DFT results

formula	space group	system	method	remark	result	experiment
Pd2AuTe6	P-31m, trigonal	(10-10) slab, 12.3-Å-thick slab	PBEsol	-	mean density of states in a window of roughly ±0.2 eV centred on EF 0.516 states/eV per atom	-
Ca3MoO6	R-3, rhombohedral	-	LDA	doubtful: it includes the strain energy of another functional's geometry	formation energy per atom -3.18 eV per atom	-
Ti2MoAl2	P-1	-	LDA	-	mean density of states in a window of roughly ±0.4 eV centred on EF 0.742 states/eV per atom	-
α-zirconium(II) iodide	P21/m, monoclinic	2D slab, 1L nanosheet	rVV10	-	computed minimum direct band gap 0.573 eV	bulk ZrI2 (α (β-MoTe2 type), P21/m): band gap = 0.1 eV (approximate, electrical)